First-principles data

1. hafnium zirconate (HfZrO₄) (Pc), Ti dopant on a Hf site, ordered alloy, ground-state structure in each charge state: r2SCAN (remark: not checked against measurements) trace of the relaxation volume tensor for q = -1, EF at the VBM -0.8 Å3, relaxation volume in charge state -1 with the Fermi level at the conduction band minimum -2.9 Å3
2. monoclinic HfO2 (P21/c), Ti on Hf's site next to interstitial F, in its lowest form at each charge: r2SCAN (remark: not checked against measurements) trace of the relaxation volume tensor for q = -1, EF at the VBM -1.2 Å3, relaxation volume in charge state -1 with the Fermi level at the conduction band minimum -2.1 Å3, strain derivative of the defect formation energy, dE_f/dε, for biaxial tension in the (001) plane, q = -1, EF at the VBM 91 meV/%, formation energy strain slope, uniaxial tension ∥ [100], q = -1, EF − E_VBM = 0 26 meV/%
3. zinc-blende carborundum, C interstitial, lowest-energy configuration for each charge state: DD-r2SCAN (remark: the spin is unsure; not checked against measurements) V_rel (q = 0) 13.2 Å3, biaxial strain coefficient of the defect formation energy ((001) plane, tensile positive), lowest value over all orientations, charge state 0 -339 meV/%, upper bound over defect orientations of the formation energy change per unit tensile biaxial strain in the (001) plane, defect charge 0 -101 meV/%, strain derivative of the defect formation energy for uniaxial stress along [110] (tensile strain positive), charge state 0, minimum over defect orientations -180 meV/%, rate of change of the formation energy with uniaxial-stress tensile strain along [110], q = 0, highest value over orientations -53 meV/%
4. carbon (C) (Fd-3m), substitutional F atom, lowest-energy configuration for each charge state: DD-r2SCAN trace of the relaxation volume tensor for q = -1, EF at the VBM 7.2 Å3, relaxation volume in charge state -1 with the Fermi level at the conduction band minimum 6.4 Å3, strain derivative of the defect formation energy, dE_f/dε, for biaxial tension in the (001) plane, q = -1, EF at the VBM -378 meV/%, rate of change of the formation energy with uniaxial-stress tensile strain along [110], q = -1, Fermi energy at the valence band edge, lowest value over orientations -242 meV/%, max. dE_f/dε over orientations (uniaxial stress ∥ [110], tensile ε > 0, q = -1, EF = E_VBM) -132 meV/%
5. diamond cubic elemental silicon, substitutional B atom complexed with a substitutional Ga atom, lowest-energy configuration for each charge state: DD-r2SCAN trace of the relaxation volume tensor for q = -1, EF at the VBM -13.1 Å3, relaxation volume in charge state -1 with the Fermi level at the conduction band minimum -10.4 Å3, strain derivative of the defect formation energy, dE_f/dε, for biaxial tension in the (001) plane, q = -1, EF at the VBM 102 meV/%, rate of change of the formation energy with uniaxial-stress tensile strain along [110], q = -1, Fermi energy at the valence band edge, lowest value over orientations 29 meV/%, max. dE_f/dε over orientations (uniaxial stress ∥ [110], tensile ε > 0, q = -1, EF = E_VBM) 67 meV/%
6. aluminium (Al) (Fm-3m), substitutional Pt atom: PBEsol (remark: this method missed its lab check) relaxation volume -6.9 Å3, slope of the defect formation energy versus biaxial strain in the (111) plane (tensile positive) 39 meV/%, strain derivative of the defect formation energy under uniaxial tension along [100] 11 meV/%
7. hcp titanium, substitutional Ir atom: RPBE (remark: the same calculation in PBEsol missed its lab check) relaxation volume -4.7 Å3, slope of the defect formation energy versus biaxial strain in the (001) plane (tensile positive) 24 meV/%, dE_f/dε for uniaxial stress ∥ [100] (ε > 0 in tension, min. over orientations) -43 meV/%, strain sensitivity of the defect formation energy under [100] uniaxial tensile stress, signed maximum over orientations 33 meV/%
8. α-aluminium oxide, F dopant on an O site complexed with an Al vacancy, lowest-energy configuration for each charge state: DD-r2SCAN (remark: not checked against measurements) V_rel (q = 0) 3.7 Å3
9. β-trisilicon tetranitride, O dopant on a N site complexed with O in an interstitial position, lowest-energy configuration for each charge state: HSE06 (remark: not checked against measurements) trace of the relaxation volume tensor for q = -3, EF at the VBM 5.3 Å3, relaxation volume in charge state -3 with the Fermi level at the conduction band minimum -1.4 Å3, strain derivative of the defect formation energy, dE_f/dε, for biaxial tension in the (001) plane, q = -3, EF at the VBM -180 meV/%, rate of change of the formation energy with uniaxial-stress tensile strain along [100], q = -3, Fermi energy at the valence band edge, lowest value over orientations -131 meV/%, max. dE_f/dε over orientations (uniaxial stress ∥ [100], tensile ε > 0, q = -3, EF = E_VBM) 60 meV/%
10. rock-salt tantalum(IV) carbide, vanadium dopant on a Ta site: r2SCAN (remark: not checked against measurements) relaxation volume -2.6 Å3, solute local moment 1.3 Bohr magnetons, change in total magnetic moment due to the defect 1.3 Bohr magnetons, slope of the defect formation energy versus biaxial strain in the (001) plane (tensile positive) 89 meV/%, strain derivative of the defect formation energy under uniaxial tension along [100] 38 meV/%
11. wurtzite GaN (P63mc), interstitial Au, in the lowest form on its migration path: PBEsol (remark: not checked against measurements) trace of the relaxation volume tensor for q = +1, EF at the VBM 23.4 Å3, relaxation volume in charge state +1 with the Fermi level at the conduction band minimum 29.0 Å3
12. alpha-quartz SiO2 (P3221), Cr on Si's site, in its lowest form at each charge: HSE06 (remark: not checked against measurements) trace of the relaxation volume tensor for q = -1, EF at the VBM 17.5 Å3, relaxation volume in charge state -1 with the Fermi level at the conduction band minimum 0.7 Å3
13. fcc metallic silver, substitutional Cu atom: RPBE (remark: the same calculation in PBEsol missed its lab check) relaxation volume -5.9 Å3, slope of the defect formation energy versus biaxial strain in the (111) plane (tensile positive) 31 meV/%, strain derivative of the defect formation energy under uniaxial tension along [100] 4 meV/%
14. cubic yttrium(III) oxide (Ia-3), Si dopant on an Y site complexed with an O vacancy, lowest-energy configuration for each charge state: HSE06 (remark: not checked against measurements) trace of the relaxation volume tensor for q = +1, EF at the VBM -8.9 Å3, relaxation volume in charge state +1 with the Fermi level at the conduction band minimum -4.2 Å3, lowest (most negative or least positive) strain derivative of the formation energy among defect orientations, (001) biaxial tension, charge state +1, Fermi level at the valence band maximum 39 meV/%, largest (most positive) strain derivative of the formation energy among defect orientations, (001) biaxial tension, charge state +1, Fermi level at the valence band maximum 107 meV/%, rate of change of the formation energy with uniaxial-stress tensile strain along [110], q = +1, Fermi energy at the valence band edge, lowest value over orientations 3 meV/%, max. dE_f/dε over orientations (uniaxial stress ∥ [110], tensile ε > 0, q = +1, EF = E_VBM) 62 meV/%
15. indium gallium zinc oxide (InGaZnO₄) (P2/m), Li dopant on a Zn site complexed with H in an interstitial position, ordered cation arrangement, most stable geometry at each charge q: HSE06 (remark: not checked against measurements) V_rel (q = 0) 0.0 Å3, slope of the defect formation energy versus biaxial strain in the (001) plane (tensile positive) for charge state 0 28 meV/%, strain coefficient of the formation energy for uniaxial stress along [100], tension positive, charge state q = 0 3 meV/%
16. germanium (Ge) (Fd-3m), Pb substituting for Ge at an extrinsic stacking fault (ESF) on (111), defect charge of 0: r2SCAN (VASP) relaxation volume at a bulk-like site far from the fault plane 14.7 Å3
17. rock-salt magnesium monoxide, C dopant on an O site, lowest-energy configuration for each charge state: HSE06 (remark: not checked against measurements) trace of the relaxation volume tensor for q = -2, EF at the VBM 15.9 Å3, relaxation volume in charge state -2 with the Fermi level at the conduction band minimum -4.8 Å3, strain derivative of the defect formation energy, dE_f/dε, for biaxial tension in the (001) plane, q = -2, EF at the VBM -225 meV/%, formation energy strain slope, uniaxial tension ∥ [110], q = -2, EF − E_VBM = 0 -108 meV/%
18. bixbyite indium sesquioxide (Ia-3), F dopant on an O site complexed with F in an interstitial position, lowest-energy configuration for each charge state: HSEsol (remark: not checked against measurements) trace of the relaxation volume tensor for q = +1, EF at the VBM 8.5 Å3, relaxation volume in charge state +1 with the Fermi level at the conduction band minimum 14.1 Å3
19. monoclinic gallia, Si dopant on a Ga site complexed with a Ga vacancy, lowest-energy configuration for each charge state: HSE06 (remark: not checked against measurements) trace of the relaxation volume tensor for q = -2, EF at the VBM -4.4 Å3, relaxation volume in charge state -2 with the Fermi level at the conduction band minimum -19.2 Å3, strain derivative of the defect formation energy, dE_f/dε, for biaxial tension in the (001) plane, q = -2, EF at the VBM 189 meV/%, formation energy strain slope, uniaxial tension ∥ [100], q = -2, EF − E_VBM = 0 -88 meV/%
20. CuAu-type InGaAs₂, Si dopant on an In site, ordered alloy, ground-state structure in each charge state: r2SCAN (remark: not checked against measurements) trace of the relaxation volume tensor for q = +1, EF at the VBM -13.0 Å3, relaxation volume in charge state +1 with the Fermi level at the conduction band minimum 2.4 Å3, strain derivative of the defect formation energy, dE_f/dε, for biaxial tension in the (001) plane, q = +1, EF at the VBM 2 meV/%, strain derivative of the defect formation energy, dE_f/dε, for uniaxial tensile stress along [100] (tetragonal cell axes), q = +1, EF at the VBM 1 meV/%